Calculated properties

r2SCAN with spin–orbit coupling gives ScSrKSi2O7 (P2_1/c) a valence-band spin splitting Δv of 0.00 meV, a valence-band spin-splitting coefficient α of 0.00 eV Å, a conduction-band spin splitting of 0.00 meV and a linear spin-splitting coefficient of the conduction band of 0.00 eV Å.
hybrid DFT (HSE06) predicts that SnNa2KF8 (P2/m) has a computed smallest direct gap of 4.47 eV and a computed energy gap including spin-orbit interaction of 4.46 eV.
DFT (r2SCAN) predicts that Cu3Rh2Mg3 (Pmmm) has a g(EF) of 0.26 per eV per atom.
DFT (r2SCAN) gives Al5Ta3 (Cmmm) a Fermi-level density of states g(EF) in the presence of SOC of 0.39 per eV per atom and an E_coh with spin-orbit coupling of 5.33 eV per atom.
r2SCAN+U gives CoLaO3 (C2/c) a valence-band separation Ev1 − Ev2 of 0.20 eV.
r2SCAN+U predicts that CrZnO3 (C2/c) has a mean Bader effective charge QB of Zn of 1.36 e, a mean Bader effective charge QB of Cr of 2.07 e and a mean Bader effective charge QB of O of -1.14 e.
DFT (r2SCAN) predicts that Zn4AuPd (C2/m) has a plasma frequency of 8.06 eV, a root-mean-square Fermi velocity of 11.8 ×10⁵ m/s, a ρ0λ product of 9.11 ×10⁻¹⁶ Ω m², a ħω_p,min of 7.69 eV, an ωp,max of 8.31 eV and an electrical resistivity times electron mean free path (ρ·λ) for transport along the best axis of 8.51 ×10⁻¹⁶ Ω m².
DFT (r2SCAN) predicts that InTiHfC (P6_3mc) has a second-order elastic constant C11 of 294 GPa, a second-order elastic constant C12 of 67.8 GPa, a second-order elastic constant C13 of 61.3 GPa, a second-order elastic constant C33 of 260 GPa and a second-order elastic constant C44 of 90.2 GPa.
r2SCAN+rVV10 predicts that RuRbCl6 (R-3m) has an effective mass of electrons of 22.00 m_e.
DFT (r2SCAN) gives ZnIr2Ni (C2/m) a Ni 3d partial density of states at the Fermi level per eV per Ni atom of 0.89, an Ir 5d partial density of states at the Fermi level per eV per Ir atom of 0.91 and a Zn 3d partial density of states at the Fermi level per eV per Zn atom of 0.019.
DFT (r2SCAN) predicts that TaRh4In3 (P4/mmm) has a plasma frequency of 4.54 eV, a root-mean-square Fermi velocity of 4.97 ×10⁵ m/s, a ρ0λ product of 13.9 ×10⁻¹⁶ Ω m², a ħω_p,min of 4.10 eV, an ωp,max of 5.32 eV and an electrical resistivity times electron mean free path (ρ·λ) for transport along the best axis of 12.4 ×10⁻¹⁶ Ω m².
r2SCAN+rVV10 shifted to the HSE06 gap predicts that C7H8AgN5O3 (P-1) has a photon energy at which the direct absorption coefficient reaches 1 μm⁻¹ of 4.09 eV, a computed E_onset − Eg of 0.78 eV, a photon energy at which the direct absorption coefficient reaches 10 μm⁻¹ of 4.70 eV, a direct-transition absorption coefficient α(589 nm) of 0.00 per μm and an ideal solar cell efficiency η (thickness L = 0.5 μm, direct absorption) of 0.8 %.